Zn3Au4Ti in Cmmm | SevenNet-l3i5 (machine-learned potential) | atomic volume 16.5 Å^3/atom
SnSc2MgO6 in P-6m2 | SevenNet-0 (machine-learned potential) | frequency of the lowest Γ-point optical mode (negative values denote imaginary frequencies) -76.20 1/cm
niobium monophosphide (NbP) in Pnma | PBEsol | density of states N(E) averaged over approximately EF ± 0.4 eV 0.498 states/eV per atom | Hill shear modulus 110.0 GPa | Young's modulus (Voigt–Reuss–Hill average) 279.1 GPa | Hill-averaged Poisson ratio 0.269 | speed of sound (longitudinal, polycrystalline) 7.072 km/s | polycrystalline shear wave velocity 3.977 km/s
IrFeV4Ta2 in Pm | N12 | density of states N(E) averaged over approximately EF ± 0.2 eV 0.748 states/eV per atom
CuV in P4/mmm | PBEsol+DMFT | long-time d-shell moment in the paramagnet (maximum over sites) 0.561 μ_B | maximum instantaneous local moment of a d shell 2.010 μ_B | quasiparticle mass renormalisation 1.473
CuAu7 in I4/mmm | r2SCAN | atomic volume 16.9 Å^3/atom
NiLa in P63/mmc | BEEF-vdW | E_f -0.31 eV/atom [measured: NiLa (CrB type, Cmcm): formation enthalpy -49.6 kJ/mol]
CdSn3O4 in I4mm | r2SCAN+D3(BJ) | direction-averaged hole mass mh (harmonic mean) 0.661 m0
3R-silver gallate, under biaxial strain of +1.5% in the (0001) plane | HSE06 | me* 0.35 m0
AlCu4Co2 in C2/m, under biaxial strain of -1% in the (001) plane | PBEsol | maximum distance from Co to its first-shell neighbors 2.697 Å | perpendicular strain ε⊥ along the (001) normal 0.970 %
NaCl-type cobalt mononitride | MS-PBEl | atomic volume 8.0 Å^3/atom
Ca4O3 in R-3m, pressure: 4 GPa | MS2 | calculated band gap Eg 0.00 eV
Ni4Mn3Fe in I4/mmm | PBEsol | cell parameter a 5.323 Å | lattice parameter c 6.501 Å | crystal density 8.212 g cm⁻³ | average nearest-neighbor distance 2.487 Å
MnFe4Al3 in P4/mmm | PET-OMat-S (machine-learned potential) (remark: without LO-TO splitting) | ω_max(Γ) 355 1/cm
WNb6TaC4 in P3m1, under biaxial strain of -1% in the (0001) plane | r2SCAN | density of states N(E) averaged over approximately EF ± 0.4 eV 0.375 states/eV per atom | total energy per atom referenced to zero strain 4.617 meV atom⁻¹ | average in-plane normal stress (+ tensile, − compressive) -5.479 GPa
Ti3SbO2 in P-3m1 | PBEsol+DMFT | calculated band gap Eg 0.00 eV
W7Ta in P4/mmm | r2SCAN | cell parameter a 4.505 Å | lattice parameter c 6.373 Å | crystal density 18.84 g cm⁻³ | average nearest-neighbor distance 2.755 Å
Ni7Mn in P-6m2 | PBEsol | density of states N(E) averaged over approximately EF ± 0.2 eV 1.462 states/eV per atom | spin polarization around the Fermi energy -63.24 % | max. atomic spin moment ms 3.084 μ_B
C5FeSe5 in C2/c, under biaxial strain of +2% in the (100) plane | r2SCAN | calculated band gap Eg 1.70 eV
Sc2YSb3 in I4/mmm | PBEsol | compression modulus 69 GPa
Au4Ga3Bi3 in P3m1 | MS-PBEl | density of states N(E) averaged over approximately EF ± 0.2 eV 0.398 states/eV per atom
columbium carbide (NbC) in P-6m2 | LDA (remark: doubtful: it includes the strain energy of another functional's geometry) | ΔE relative to the B1 phase 430.5 meV atom⁻¹
Mo5Cr in C2/m | MACE-MPA-0 (machine-learned potential) | frequency of the lowest Γ-point optical mode (negative values denote imaginary frequencies) 141.6 1/cm
UAu2Si2 in P4/nmm | PBEsol (remark: not the ground state) | E_f -0.18 eV/atom
GaMnNO in Pca21, lattice parameters set to ZnGaNO values | PBEsol+DMFT | long-time d-shell moment in the paramagnet (maximum over sites) 4.779 μ_B | maximum instantaneous local moment of a d shell 4.801 μ_B
AlGaRh2Fe2Ti2 in P-4m2 | HISS (remark: doubtful) | me* 1.24 m0
C4H5N3O5 in P-1, +1.5% biaxial strain in the (001) plane, other dimensions held | HSE06+D3 | average nearest-neighbor distance 1.135 Å | d_min(O–first shell) 0.970 Å | maximum distance from O to its first-shell neighbors 1.229 Å
ordered Ga0.5Sc0.5N in P-3m1 | r2SCAN+D3(BJ) | calculated minimum vertical band gap 2.437 eV
AgBaPSe4 in I-4 | BLYP (remark: doubtful: it includes the strain energy of another functional's geometry) | E_f -0.68 eV/atom
Ga12AuPtSr2 in I4/mmm, under biaxial strain of +1% in the (100) plane | TASK | density of states N(E) averaged over approximately EF ± 0.4 eV 0.242 states/eV per atom
Cu2MoB4 in Immm, uniaxially strained by +0.75% along [010] | r2SCAN | cell parameter a 3.041 Å | unit-cell parameter b 3.225 Å | lattice parameter c 12.74 Å | crystal density 7.079 g cm⁻³ | average nearest-neighbor distance 1.949 Å | d_min(Cu–first shell) 2.152 Å
pyrochlore Pt2Lu2O7, under biaxial strain of -2.4% in the (111) plane | r2SCAN | me* 1.15 m0